DFT results

Compound  Symmetry  Method  Density of states within about 0.4 eV of the Fermi level [states/eV per atom]
AgMgSe₂O₆  C2/m, #12  AM05  0.221